trigonal ordered Sn6Ge0.5Si0.5O8 [P3m1] was studied in mBEEF, where its calculated largest spacing between adjacent energy levels near the Fermi level equals 2.144 eV and its calculated ε(lowest unoccupied) − ε(highest occupied) equals 2.144 eV. A neutral manganese-site vacancy (V_{Mn}) in rhombohedral AlCr3Mn2Se8 [R-3m] (28-site supercell) was studied in hybrid DFT (HSE06), where its calculated largest spacing between adjacent energy levels near the Fermi level equals 0.937 eV, its calculated ε(lowest unoccupied) − ε(highest occupied) equals 0.000 eV, its cell spin magnetic moment equals 31 Bohr magnetons and its largest atomic spin magnetic moment equals 4.416 Bohr magnetons.